* dimer-reconstructed Si(100)-(2×1) surface with each dimer atom capped by one F, etch step (*Si)2CF2 + F(g) → (*Si)CF3 + *Si• (F• breaking the C-Si back bond, from the C side; once the site has reacted with 1 F2; C in place of the reacting Si atom), simulation cell with a 1.18 nm² cross-section parallel to the surface: r2SCAN+rVV10 (remark: its electronic state is in doubt) ΔE_ZPE for the reaction, from isolated reactants to product 0.10 eV